DFT results

1. PbCl2-type ThS$_{2}$, (001) surface, 12.8 Å thick: DFT-PBEsol electron affinity 3.68 eV
2. Sc5N4P (R-3m): DFT-PBE DOS within ~0.4 eV of E$_{F}$ 0.173 states/eV per atom
3. HfSnO4 (C2/m), (100) surface, 5.3 Å film: DFT-PBE E$_{surf}$ 1.16 J/m^2
4. Ga$_{2}$PSb (#160), (11-20) surface, 4.0 Å thick: DFT-PBEsol ionization potential 5.10 eV